Sc2Rh5B2Si (space group P4/mbm), Sb substituting for Si, 1 in 4 by r2SCAN => lattice constant a 9.120 Å, lattice constant c 3.153 Å, mean dopant-site bond length (CN = 8) 2.678 Å, volume change per atom 1.867 %
Ge$_2$Si$_5$C (space group Amm2, orthorhombic), O dopant on a C site, sublattice concentration 1/4 by PBEsol => lattice constant a 3.784 Å, cell length b 7.402 Å, lattice constant c 10.62 Å, mean dopant-site bond length (CN = 4) 2.672 Å, volume change per atom 3.180 %